| Formula | Symmetry | System | Method | Remark | Result |
|---|---|---|---|---|---|
| sapphire (Al$_2$O$_3$) | - | Cu atom occupying an Al lattice site, q = +1, S = 1/2, approximately C1 symmetry | PBEsol on HSE06 geometries | - | net spin on all the Al atoms 0.01 electrons; net spin on all the Cu atoms 0.41 electrons; net spin on all the O atoms 0.59 electrons |
| wurtzite AlN | P6$_3$mc | complex of an O atom occupying a N lattice site and an Al monovacancy, charge state +1, total spin 3/2, point group approx. Cs | HSE06 hybrid DFT | a state with opposed spins is lower; the ground state is unsure | net spin on all the Al atoms 0.03 electrons; net spin on all the N atoms 2.96 electrons; net spin on all the O atoms 0.01 electrons |